[r2SCAN+rVV10] OH-covered a-SiO2 with 4.1 OH sites per nm², reaction O-H* + O-La(C5H5)2* → (O)2La(C5H5)* + CpH (later ligand exchange; following O-H* + LaCp3 → O-La(C5H5)2* + CpH; the grafted La is bonded to one O and two OH of the surface), lateral cell size 1.45 nm² (remark: one patch of a glass that a learned potential made): slab HOMO energy vs. vacuum after reaction (any gas-phase product removed) = -6.12 eV, post-reaction slab LUMO (vs. vacuum, any volatile product removed) = -2.18 eV, change in outward dipole moment per cell from the pre-reaction to the post-reaction surface (any gaseous product removed) = -0.15 e Å
[r2SCAN + T-matrix and Boltzmann transport] cubic GaP, aluminum interstitial (Al_i), [defect] = 1×10²⁰ cm⁻³, q = +1, ignoring scattering from mobile carriers (remark: this method missed its lab check on dopants that give free carriers; the defect's scattering is probably a little low): average inverse relaxation time for phonon-defect scattering at 0.5 THz (force-constant change ΔK only) = 0.022 ns⁻¹, average inverse relaxation time for phonon-defect scattering at 1 THz (force-constant change ΔK only) = 0.49 ns⁻¹, average inverse relaxation time for phonon-defect scattering at 1.5 THz (force-constant change ΔK only) = 6.9 ns⁻¹, average inverse relaxation time for phonon-defect scattering at 2 THz (force-constant change ΔK only) = 160 ns⁻¹, average inverse relaxation time for phonon-defect scattering at 3 THz (force-constant change ΔK only) = 94 ns⁻¹
[r2SCAN meta-GGA] non-crystalline In-Ga oxide of metal composition In:Ga = 2:1, In atom (neighbours O at 2.05, 2.11, 2.14, 2.22 and 2.23 Å; nearest metal In at 3.22 Å; 2.34 Å from the defect) at an O vacancy (charge +2; the missing O was bonded to 4 In; nearest metals In at 2.2 Å, In at 2.3 Å, In at 2.3 Å, In at 2.5 Å and In at 3.6 Å) (remark: not checked against measurements; a learned potential made the glass; without the cell's charged background, about 0.2 eV higher per unit of positive charge; with the core hole its sign may differ): In 1s XPS binding energy shift (initial-state approximation) referenced to the mean of all In sites in the defect-free film = 0.46 eV, initial-state In 1s core-level binding energy shift relative to the same atom in the defect-free structure = 0.54 eV
[r2SCAN ΔSCF on r2SCAN+rVV10 geometries] adsorbate-free Cu(100), surface Cu atom (bonded to 8 Cu, and to 2 C of the adsorbate; 0.2 Å above the adsorbate-free surface's top heavy atom) beside intact adsorbed hexafluoroacetylacetone (enol), adsorbate coverage of 0.99 per nm² (remark: its lab check passed, but had no case like this): binding energy of the Cu 2p3/2 photoemission line (zero at the Fermi level, calibrated using one measured line) = 932.72 eV, Cu 2p3/2 CLS relative to the substrate component = -0.09 eV, Cu 2p3/2 BE shift from the substrate line (initial-state part only) = -0.23 eV, final-state relaxation term in BE(Cu 2p3/2) − BE(substrate Cu 2p3/2) = 0.14 eV